DFT results

[r²SCAN] cubic perovskite TlMnCl3 (Pm-3m): ρ = 4.85 g/cm^3, decomposition energy (negative if stable) = 8 meV atom⁻¹, crystal binding energy relative to isolated atoms = 3.31 eV atom⁻¹; vs expt.: TlMnCl3 (phase not stated): density = 4.74 g/cm³ (297 K, immersion in n-dodecane)
[r²SCAN] MnSi6V2 (C222, no. 21): formation enthalpy = -0.37 eV atom⁻¹
[r2SCAN+rVV10] Cl2FMo (C2/m, no. 12): atomic volume = 20.0 Å^3/atom
[r²SCAN] Pd3Sb (Pmma, no. 51): magnetization M = 0.00 μB/atom
[r²SCAN] BW2 (I4/mcm, no. 140): K_0 = 349 GPa
[r2SCANh] CsMoNaO4 (P3, no. 143): magnetization M = 0.00 μB/atom
[r2SCAN+rVV10] stannite Cu2MgS4Sn: ρ = 4.06 g/cm^3, decomposition energy (negative if stable) = 27 meV atom⁻¹, crystal binding energy relative to isolated atoms = 3.96 eV atom⁻¹
[vdW-DF3-opt2] LaSbSe (Pnma): ρ = 6.64 g/cm^3, decomposition energy (negative if stable) = 125 meV atom⁻¹
[r2SCAN+rVV10] CsAu2Bi (P4/nmm): magnetization M = 0.00 μB/atom
[r²SCAN] FePRe (P-62m, no. 189): modulus of elasticity in shear = 145 GPa, Young's modulus E = 371 GPa
[r2SCAN+U] BaMn2O9P2 (C2, no. 5) (remark: the magnetic order is undecided): magnetization M = 0.57 μB/atom
[GGA-PBE] PtAuZn2 (I4/mmm): ρ = 14.17 g/cm^3, decomposition energy (negative if stable) = 33 meV atom⁻¹, crystal binding energy relative to isolated atoms = 3.06 eV atom⁻¹, DOS at E_F = 0.34 per eV per atom
[r²SCAN] In2Pd8Se (P4/mmm, no. 123): ρ = 10.75 g/cm^3, decomposition energy (negative if stable) = -6 meV atom⁻¹, crystal binding energy relative to isolated atoms = 4.10 eV atom⁻¹, DOS at E_F = 0.29 per eV per atom
[GGA-PBE] α-C2SiTi3: ρ = 4.48 g/cm^3, decomposition energy (negative if stable) = -25 meV atom⁻¹, crystal binding energy relative to isolated atoms = 6.86 eV atom⁻¹, DOS at E_F = 0.36 per eV per atom; vs expt.: density = 4.51 g/cm³ (theoretical (fully dense))
[G0W0 from r2SCAN] CaF4Zn (I4_1/a, no. 88): calculated E_g,dir − E_g (G0W0, no excitonic effects) = 0.00 eV
[HSE06] CsLiP2O6 (I-42m): calculated smallest direct band-gap energy E_g,dir = 6.64 eV
[HSE06] SnIF (Pnma): calculated energy gap = 3.19 eV
[r2SCAN+rVV10] Cl2F2Th (P2/c, no. 13): atomic volume = 19.9 Å^3/atom
[r2SCAN+U] FeO4Ta (C2/m, no. 12): magnetization M = 0.00 μB/atom
[r2SCAN+rVV10] AcBr7Sn2 (P2_1, no. 4): ρ = 4.85 g/cm^3, crystal binding energy relative to isolated atoms = 3.51 eV atom⁻¹
[r2SCAN+rVV10] VF2 (P312): magnetization M = 0.33 μB/atom
[r²SCAN] AgCa3O6Os (R-3c, no. 167): formation enthalpy = -2.19 eV atom⁻¹
[r2SCAN+rVV10] Cs2I6Ni (P-3m1, no. 164): formation enthalpy = -0.82 eV atom⁻¹
[r2SCAN+rVV10] TiSeI (P21/m): formation enthalpy = -1.17 eV atom⁻¹